formula, symmetry, case, functional, bandgap of the HSE06 calculation used as input to G0W0 [eV]
FeCdF4, Cmmm, start: HSE06, DFT (HSE06), 2.19
perovskite CoKF3, -, -, DFT (HSE06), 5.09
cubic CsMnF3, Pm-3m, -, DFT (HSE06), 6.04
VSbO4, I4_1md, -, DFT (HSE06), 1.72
3R-CrAgO2, -, -, DFT (HSE06), 3.14
RbLiMnO2, P-4m2, start: HSE06, DFT (HSE06), 1.44